Calculated properties

We ran r²SCAN+rVV10 on Tl<sub>2</sub>ZnSiTe<sub>4</sub> in I-42m and found that its density is 6.95 g/cm³, its energy above competing phases is -12 meV/atom and its cohesive energy is 3.00 eV/atom.

When Bi2AsS2 in C2/m is calculated with r²SCAN+rVV10, the density is 7.17 g/cm³, the energy above competing phases is 15 meV/atom and the cohesive energy is 3.14 eV/atom.

We ran r²SCAN+D4 on SbSe in P-3m1 and found that its density is 5.90 g/cm³, its energy above competing phases is 23 meV/atom and its states at Fermi level is 0.03 per eV per atom.

When YSbSe<sub>3</sub> in Cmc2<sub>1</sub> is calculated with r²SCAN, the density is 5.04 g/cm³ and the cohesive energy is 4.04 eV/atom.

When GdFeCo in Imma is calculated with r²SCAN, the density is 9.21 g/cm³, the energy above competing phases is 62 meV/atom, the cohesive energy is 4.56 eV/atom and the states at Fermi level is 0.45 per eV per atom.

We ran r²SCAN on Cu<sub>4</sub>Be<sub>3</sub>Zn in P4/mmm and found that its density is 7.00 g/cm³, its energy above competing phases is 10 meV/atom, its cohesive energy is 3.67 eV/atom and its states at Fermi level is 0.24 per eV per atom.

When TlBa<sub>2</sub>Sr<sub>2</sub>V<sub>3</sub>O<sub>12</sub> in P2<sub>1</sub>/m is calculated with r²SCAN, the density is 4.74 g/cm³, the energy above competing phases is 34 meV/atom and the cohesive energy is 5.80 eV/atom.

We ran r²SCAN on Hf<sub>3</sub>AlB<sub>8</sub> in P6/mmm and found that its density is 9.39 g/cm³, its energy above competing phases is 50 meV/atom, its cohesive energy is 6.80 eV/atom and its states at Fermi level is 0.13 per eV per atom.

When CaAg<sub>2</sub>Si<sub>2</sub> in I4/mmm is calculated with r²SCAN, the density is 5.43 g/cm³, the energy above competing phases is 10 meV/atom, the cohesive energy is 3.73 eV/atom and the states at Fermi level is 0.26 per eV per atom.

When Cs<sub>2</sub>RbH<sub>3</sub> in P-3m1 is calculated with r²SCAN, the density is 3.21 g/cm³, the energy above competing phases is 4 meV/atom and the cohesive energy is 1.78 eV/atom.

When ordered W<sub>0.25</sub>Mo<sub>0.75</sub>Re in Pmm2 is calculated with r²SCAN, the density is 16.47 g/cm³, the energy above competing phases is 47 meV/atom, the cohesive energy is 6.85 eV/atom and the states at Fermi level is 0.89 per eV per atom.

We ran r²SCAN on ThGeO4 in I41/amd and found that its density is 7.09 g/cm³, its energy above competing phases is -9 meV/atom and its cohesive energy is 6.55 eV/atom. In experiments on it, the density is 7.16 g/cm³ (zircon (β), X-ray density).

When Hf<sub>2</sub>CN in Fd-3m is calculated with r²SCAN, the density is 13.21 g/cm³, the energy above competing phases is 8 meV/atom, the cohesive energy is 7.90 eV/atom and the states at Fermi level is 0.22 per eV per atom.

We ran r²SCAN on Zn<sub>4</sub>PdO<sub>5</sub> in P2/m and found that its density is 6.26 g/cm³, its energy above competing phases is 67 meV/atom and its cohesive energy is 3.78 eV/atom.

We ran r²SCAN on TiAl3 in I4/mmm and found that its density is 3.44 g/cm³, its energy above competing phases is -67 meV/atom, its cohesive energy is 4.31 eV/atom and its states at Fermi level is 0.31 per eV per atom. When TiAl3 (D0_22, I4/mmm) is measured, the density is 3.369 g/cm³.

When K<sub>3</sub>OI in Pm-3m is calculated with r²SCAN, the density is 2.91 g/cm³, the energy above competing phases is -2 meV/atom and the cohesive energy is 2.75 eV/atom.

When Ca<sub>9</sub>Pd in R-3 is calculated with r²SCAN, the density is 1.94 g/cm³, the energy above competing phases is 8 meV/atom, the cohesive energy is 2.45 eV/atom and the states at Fermi level is 1.01 per eV per atom.

We ran r²SCAN+U on Ba<sub>12</sub>Ni<sub>11</sub>O<sub>33</sub> in R32 and found that its density is 6.11 g/cm³ and its energy above competing phases is 7 meV/atom.

We ran r²SCAN on LiSc<sub>2</sub>MgTi<sub>2</sub>B<sub>12</sub> in P6mm and found that its density is 3.46 g/cm³, its cohesive energy is 5.97 eV/atom and its states at Fermi level is 0.23 per eV per atom.

When LiGeS in P-3m1 is calculated with r²SCAN, the density is 3.06 g/cm³, the energy above competing phases is 57 meV/atom and the cohesive energy is 3.66 eV/atom.

When ordered Li<sub>2</sub>HfW<sub>0.125</sub>Mo<sub>0.875</sub>O<sub>6</sub> in R3 is calculated with r²SCAN+U, the density is 6.19 g/cm³ and the energy above competing phases is 82 meV/atom.

When BeSiSb<sub>2</sub> in Pmma is calculated with r²SCAN, the density is 4.77 g/cm³, the energy above competing phases is 37 meV/atom and the cohesive energy is 3.36 eV/atom.

We ran r²SCAN on Cs<sub>2</sub>Hg<sub>2</sub>CdTe<sub>3</sub>S in C2/m and found that its density is 5.82 g/cm³, its energy above competing phases is 20 meV/atom and its cohesive energy is 2.20 eV/atom.

We ran r²SCAN+rVV10 on CsTlSn<sub>2</sub>S<sub>3</sub> in C2 and found that its density is 5.16 g/cm³, its energy above competing phases is 28 meV/atom and its cohesive energy is 3.47 eV/atom.

We ran r²SCAN on wurtsalt ZnZrN<sub>2</sub> in P3m1 and found that its density is 6.23 g/cm³, its energy above competing phases is -57 meV/atom and its cohesive energy is 5.30 eV/atom.

We ran r²SCAN on SnMoO2 in C2/m and found that its density is 6.99 g/cm³.

When CuAsS<sub>2</sub> in R-3 is calculated with r²SCAN+rVV10, the density is 4.18 g/cm³, the energy above competing phases is 109 meV/atom and the cohesive energy is 3.50 eV/atom.

We ran r²SCAN+rVV10 on Li<sub>2</sub>CdBr<sub>4</sub> in Cmmm and found that its density is 4.41 g/cm³, its energy above competing phases is 6 meV/atom and its cohesive energy is 2.94 eV/atom.

When LiSrCuSiS<sub>4</sub> in P1 is calculated with r²SCAN, the density is 3.12 g/cm³ and the cohesive energy is 4.24 eV/atom.

We ran r²SCAN on LiBaIr in P-6m2 and found that its density is 7.93 g/cm³, its energy above competing phases is 300 meV/atom, its cohesive energy is 3.56 eV/atom and its states at Fermi level is 0.07 per eV per atom.

When KCu2Te2 in I4/mmm is calculated with r²SCAN, the density is 5.43 g/cm³, the energy above competing phases is -7 meV/atom, the cohesive energy is 3.14 eV/atom and the states at Fermi level is 0.34 per eV per atom.

When WO in Cccm is calculated with r²SCAN+U, the density is 11.54 g/cm³, the energy above competing phases is 709 meV/atom and the states at Fermi level is 0.06 per eV per atom.